Computed values

Crystal, Space group, Case, Method, Remark, Result
wurtzite GaN, P63mc, "N self-interstitial neighboring a S atom occupying a N lattice site, most stable geometry for each charge state", HSE06, the pair may not be bound; not checked against measurements, "lowest principal value of the elastic dipole (positive if it expands the crystal) (charge +1, Fermi level at the valence band top) 20.1 eV; middle principal value of the elastic dipole (positive if it expands the crystal) (charge +1, Fermi level at the valence band top) 23.8 eV; highest principal value of the elastic dipole (positive if it expands the crystal) (charge +1, Fermi level at the valence band top) 33.6 eV"
4H-SiC, -, "B atom occupying a Si lattice site neighboring an Al atom occupying a Si lattice site, most stable geometry for each charge state", r2SCAN, the pair may not be bound; not checked against measurements, "lowest principal value of the elastic dipole (positive if it expands the crystal) (charge -2, Fermi level at the valence band top) -6.4 eV; middle principal value of the elastic dipole (positive if it expands the crystal) (charge -2, Fermi level at the valence band top) -5.6 eV; highest principal value of the elastic dipole (positive if it expands the crystal) (charge -2, Fermi level at the valence band top) 2.3 eV"